DFT results

Crystal, Space group, Theory, Result
Ni3W2Si Laves phase, -, DFT-r2SCAN, worst-axis resistivity scaling figure of merit ρ0 × λ 15.7 ×10⁻¹⁶ Ω m²; current spin polarisation P -3 %
Al3CuCa, "I4mm, No. 107", DFT-r2SCAN, worst-axis resistivity scaling figure of merit ρ0 × λ 12.5 ×10⁻¹⁶ Ω m²
Zn3Ag9La, "C2/m, No. 12", DFT-r2SCAN, worst-axis resistivity scaling figure of merit ρ0 × λ 15.9 ×10⁻¹⁶ Ω m²
Ga3MnSc3, "C2/m, No. 12", DFT-r2SCAN, worst-axis resistivity scaling figure of merit ρ0 × λ 62.6 ×10⁻¹⁶ Ω m²; current spin polarisation P 40 %